Crystal  Symmetry  Case  experiment  Theory  Remark  Result
CoNiGe2  Pmc21  Li substituting for Co, 12.5% Li  -  DFT-LDA  -  density of states within about 0.4 eV of the Fermi energy 0.371 states/eV per atom
monoclinic ordered Sr₀.₅Ca₀.₅Al₂Si₂  P2/m, #10  -  -  WC  -  density of states within about 0.4 eV of the Fermi energy 0.140 states/eV per atom
rutile-type CrO₂  -  -  -  GGA-PBEsol  -  density of states within about 0.4 eV of the Fermi energy 0.329 states/eV per atom; largest atomic spin magnetic moment 1.716 μ_B
trigonal Ga₂NP  P3m1, #156  -  -  GGA-PBE  -  density of states within about 0.4 eV of the Fermi energy 0.070 states/eV per atom
triclinic Zr₄Hf₄C₃N₅  P1, #1  neutral missing Zr atom (site 2 of 4), 32-atom cell  -  GGA-PBE  -  density of states within about 0.4 eV of the Fermi energy 0.203 states/eV per atom
hexagonal W₃NbSe₈  P-6m2, #187  neutral missing W atom (site 2 of 2), 36-atom cell  -  r2SCAN+rVV10  -  density of states within about 0.4 eV of the Fermi energy 0.445 states/eV per atom
TaSe₂  -  Ta-site Sb in a sheet, 8.33% Sb  -  GGA-PBE  -  density of states within about 0.4 eV of the Fermi energy 0.518 states/eV per atom
LaTe3  -  P substituting for Te (5-fold site) in a sheet, 1 in 24  -  GGA-PBE  -  density of states within about 0.4 eV of the Fermi energy 0.325 states/eV per atom
trigonal Ga₂SrH₂  P-3m1, #164  -  -  rSCAN  -  density of states within about 0.4 eV of the Fermi energy 0.045 states/eV per atom
rhombohedral NiCdO₂  R-3m, #166  -  -  GGA-PBE  -  density of states within about 0.4 eV of the Fermi energy 0.130 states/eV per atom; DOS spin polarization near E_F -31.58 %; largest atomic spin magnetic moment 1.539 μ_B
trigonal Zr₂HfN₃  P-3m1, #164  Zr-site Ta, 25% Ta  -  GGA-PBEsol  -  density of states within about 0.4 eV of the Fermi energy 0.328 states/eV per atom
Si4Ge3C  P-43m  -  -  PBE+D2  -  density of states within about 0.4 eV of the Fermi energy 0.088 states/eV per atom; enthalpy of mixing ΔH_mix from the F-43m end members SiGe and SiC 252.3 meV/atom
WC-type NbN  P-6m2, #187  under -0.8% of biaxial strain in the (0001) plane  -  GGA-PBEsol  -  density of states within about 0.4 eV of the Fermi energy 0.125 states/eV per atom
monoclinic Sn₇GaGe₈  Cm, #8  close pair  -  PW91  doubtful  density of states within about 0.4 eV of the Fermi energy 0.189 states/eV per atom
monoclinic ordered FeTe₁.₅Se₀.₅  Pm, #6  -  -  GGA-PBEsol  -  density of states within about 0.4 eV of the Fermi energy 0.303 states/eV per atom; enthalpy of mixing ΔH_mix from the Pnnm end members FeTe₂ and FeSe₂ 30.92 meV/atom
Nb3Ir  Pm-3n  neutral Nb-on-Ir antisite, 32-atom cell  -  SCAN  -  density of states within about 0.4 eV of the Fermi energy 0.681 states/eV per atom
monoclinic ordered W₀.₇₅Mo₀.₂₅Ge₀.₂₅Si₁.₇₅  Pm, #6  Si-site Al (site 6 of 7), 14.3% Al  -  r2SCAN meta-GGA  -  density of states within about 0.4 eV of the Fermi energy 0.237 states/eV per atom
monoclinic WTaCN  Cm, #8  -  -  WC  -  density of states within about 0.4 eV of the Fermi energy 0.108 states/eV per atom; enthalpy of mixing ΔH_mix from the Pmm2 end members TaWN₂ and TaWC₂ -179.2 meV/atom
monoclinic Si₆CSnGe₄  Cm, #8  -  -  GGA-PBEsol  -  density of states within about 0.4 eV of the Fermi energy 0.133 states/eV per atom
cubic Al  Fm-3m, #225  -  -  rev-vdW-DF2  -  density of states within about 0.4 eV of the Fermi energy 0.395 states/eV per atom
Co3NiSi8  Fmmm  Fe substituting for Co (site 2 of 2), 1 in 6  -  GGA-PBE  -  density of states within about 0.4 eV of the Fermi energy 0.331 states/eV per atom
orthorhombic AlIrY  Imma, #74  Al-site Zn, 8.33% Zn  -  GGA-PBE  -  density of states within about 0.4 eV of the Fermi energy 0.622 states/eV per atom
cubic Ni  Fm-3m, #225  Fe at a substitutional site, 1 in 27  -  r2SCAN meta-GGA  -  density of states within about 0.4 eV of the Fermi energy 1.095 states/eV per atom; DOS spin polarization near E_F -71.78 %; total magnetization of the cell 21.01 μ_B; largest atomic spin magnetic moment 3.073 μ_B
hexagonal ordered Sr₀.₁₂₅Ca₀.₈₇₅  P-6m2, #187  -  -  r2SCAN meta-GGA  doubtful  density of states within about 0.4 eV of the Fermi energy 1.204 states/eV per atom
hexagonal WN  P6₃/mmc, #194  -  -  PW91  -  density of states within about 0.4 eV of the Fermi energy 0.355 states/eV per atom
MoSiC2  P3m1  Nb substituting for Mo (site 1 of 2), 1 in 8  -  GGA-PBEsol  -  density of states within about 0.4 eV of the Fermi energy 0.375 states/eV per atom
hexagonal MoNbS₂Se₂  P-6m2, #187  Se-site P, 1 in 8  -  PBE+D3(BJ)  -  density of states within about 0.4 eV of the Fermi energy 0.408 states/eV per atom
trigonal NbTiBa₂S₆  P-3m1, #164  -  -  r2SCAN meta-GGA  doubtful: the average over energy may be far from the value at the Fermi level itself, and can even change the other way  density of states within about 0.4 eV of the Fermi energy 0.112 states/eV per atom
LiB4Ge  Pmmm  -  -  r2SCAN meta-GGA  -  density of states within about 0.4 eV of the Fermi energy 0.240 states/eV per atom
tetragonal LiGe  I4₁/amd, #141  Ge-site Si (site 1 of 2), 8.33% Si  -  optB88-vdW  -  density of states within about 0.4 eV of the Fermi energy 0.222 states/eV per atom
bcc Fe  -  -  shear modulus 82 GPa (α bcc), Young's modulus 206 GPa (293 K), C11 241 GPa (α, 298 K), C12 134.7 GPa (bcc, single crystal, 298 K)  GGA-PBEsol  -  density of states within about 0.4 eV of the Fermi energy 0.942 states/eV per atom; DOS spin polarization near E_F 35.32 %; modulus of rigidity (Hill average) 104.4 GPa; Young's modulus E in the Hill approximation 271.1 GPa; C11 328.6 GPa; C12 173.1 GPa
monoclinic ordered Hf₀.₅Ti₂.₅WC₄  C2/m, #12  neutral missing Ti atom (site 1 of 3), 32-atom cell  -  GGA-PBE  -  density of states within about 0.4 eV of the Fermi energy 0.294 states/eV per atom